compound	system	functional	remark	spin-only total magnetic moment of the supercell, charge state +1 [μB]
C vacancy with added 3 H near the interface of SiO2 on the polar faces of 4H-SiC	depth 3.8 Å in the 4H-SiC, SiO$_{2}$ on Si-face (0001), interface 1	hybrid DFT (HSE06)	one site in one model	0.00